Task: estimate the PBEsol result for Mo₃MnGa₂C₂ (P3m1, No. 156).
Answer: transverse speed of sound in a polycrystal 3.582 km/s and elastic Debye temperature 512.8 K

Q: What does r2SCAN give for a substitutional germanium impurity at the indium site in ordered AuIn₀.₅Al₁.₅ (P4̄m2, No. 115) (1 in every 4 substituted)?
A: The lattice constant a is 4.320 Å, the lattice constant c is 6.155 Å, the mean distance from the doped site to its 10 nearest neighbours is 2.902 Å and the change in volume per atom is -1.448 %.

Q: What does v2-sregTM give for Pb substituting for Al (site 2 of 2) in Zr8Al4CN3 (P-3m1) (1 in 12)?
A: The density of states within about 0.4 eV of the Fermi level is 0.383 states/eV per atom.

Task: estimate the SOGGA result for a (001) slab of RhPt₂Pd₈ (C2/m, No. 12) (11.8 Å thick).
Answer: work function 4.96 eV

Task: estimate the optPBE-vdW result for NbW4CN4 (P3m1).
Answer: density of states within about 0.4 eV of the Fermi level 0.392 states/eV per atom

Q: What does PBEsol give for a (112̄0) slab of calcium nitride hydride (R3̄m, No. 166) (10.6 Å thick)?
A: The surface energy is 1.22 J/m².

Q: What does rVV10 give for a sheet of ZrPtSSe₃ (Cm, No. 8) (layer number N = 1) (remark: doubtful)?
A: The electron affinity is 4.95 eV.

Q: What does r2SCAN give for a substitutional gold impurity at the nickel site (site 1 of 2) in RuPtNi₂Al₄ (P4/mmm, No. 123) (1 in every 8 substituted)?
A: The substitution energy is 1.21 eV.

Q: What does r2SCAN give for a (110) slab of sodium tetrafluoroaluminate (Cmcm, No. 63) (3.5 Å thick)?
A: The mean distance to the nearest neighbour is 1.821 Å, the distance between the film's outermost nuclei is 3.634 Å and the shortest distance between two atoms is 1.682 Å.

Q: What does HISS give for a (110) slab of Cu₂Ge₃O₈ (C2/m, No. 12) (9.7 Å thick) (remark: not the ground state)?
A: The theoretical band gap is 4.33 eV.

Q: What does r2SCAN give for Na₅GaGe₂ (P2₁/m, No. 11)?
A: The shortest distance between two atoms is 2.330 Å.

Q: What does HSE06 give for a substitutional lead impurity at the titanium site in C15 TiCo₂ (1 in every 8 substituted)?
A: The substitution energy is 1.75 eV.